Simulation summary

Formula & Case & Method & Remark & Energy of the pre-reaction complex relative to the gas-phase molecule and the bare glass [eV] \\
\hline
organosilicate glass (SiCOH) with CH3/Si = 2/3 (Si₂₇C₁₈O₄₅H₅₄ model) & reaction Si-CH3 + HCl → Si-Cl + CH4 of one molecule with one Si-CH3 bond, single site chosen for a low-energy product: bond length 1.85 Å, Si under attack with 3 O and 1 C neighbors, departing C with 3 H and 1 Si neighbors and angles to the bond of 111°, 111° and 111° & r²SCAN on r²SCAN+rVV10 geometries & not checked against measurements; the glass is a bond-switching model & -0.06 \\